As on C's site next to interstitial C in C [Fd-3m] (charge +2, spin 1/2, about Cs symmetry) was studied in r2SCAN on HSE06 geometries, where its net spin on all the As atoms equals 0.01 electrons and its net spin on all the C atoms equals 0.99 electrons.
Within DD-PBE0 on HSE06 geometries, Pd on the Ga site (PdGa) in zincblende GaAs [F-43m, #216] (charge state -1, S = 1, approximately C_3v symmetry) (remark: the ground state is unsure; sensitive to the k-mesh) is found to have a net spin on all the As atoms of 1.07 electrons, a net spin on all the Ga atoms of 0.29 electrons and a net spin on all the Pd atoms of 0.63 electrons.
Within r2SCAN on HSE06 geometries, the As–vacancy pair (AsGe–VGe) in Ge-I (measured cell parameters, net charge 0, electron spin 1/2, defect symmetry close to Cs) (remark: probably depends on the cell's size; sensitive to the k-mesh) is found to have a net spin on all the As atoms of 0.00 electrons and a net spin on all the Ge atoms of 1.00 electrons.
Within DD-PBE0 on HSE06 geometries, an As–F defect pair (AsGe–FO) in rutile GeO2 (q = +1, S = 1/2, approximate Cs symmetry) (remark: this charge is never the stable one) is found to have a net spin on all the As atoms of 0.34 electrons, a net spin on all the F atoms of 0.06 electrons, a net spin on all the Ge atoms of 0.04 electrons and a net spin on all the O atoms of 0.56 electrons.
Within r2SCAN on HSE06 geometries, an As–H defect pair (As_N–H_i) in wurtzite GaN [P6_3mc, #186] (q = 0, S = 1/2, approximate Cs symmetry) (remark: this charge is never the stable one) is found to have a net spin on all the As atoms of 0.01 electrons, a net spin on all the Ga atoms of 0.32 electrons, a net spin on all the H atoms of 0.22 electrons and a net spin on all the N atoms of 0.46 electrons.
Within PBEsol on HSE06 geometries, an As–Se defect pair (AsSi–SeSi) in diamond cubic Si (S = 1/2 center, net charge 0, symmetry ~C3v) (remark: probably depends on the cell's size) is found to have a net spin on all the As atoms of 0.01 electrons, a net spin on all the Se atoms of 0.03 electrons and a net spin on all the Si atoms of 0.97 electrons.
Within HSE06, an As–Hf defect pair (AsSi–HfSi) in α-quartz SiO2 (spin-1/2 center with charge 0 and roughly C1 symmetry) (remark: this charge is never the stable one) is found to have a net spin on all the As atoms of 0.43 electrons, a net spin on all the Hf atoms of 0.00 electrons, a net spin on all the O atoms of 0.55 electrons and a net spin on all the Si atoms of 0.02 electrons.